Simulation summary

Ga<sub>2</sub>AlN<sub>3</sub> [P3m1, no. 156], biaxially strained by +1% in the (0001) plane
functional: GGA-PBE
strain along the (0001) plane normal: -0.475 %

CsKS [F-43m, no. 216]
functional: GGA-PBEsol
cell volume per atom: 39 Å3/atom

Pb<sub>7</sub>S<sub>4</sub>Se<sub>3</sub> [R-3m, no. 166], R-3m atomic arrangement with 14% mixed pairs
functional: DFT-LDA
total energy with respect to the R-3m configuration with 29% unlike-atom pairs: 0.112 meV/atom

HfZrTi<sub>2</sub>N<sub>4</sub> [Cmmm, no. 65], biaxially strained by +1.5% in the (001) plane
functional: GGA-PBEsol
calculated band-gap energy: 0.0 eV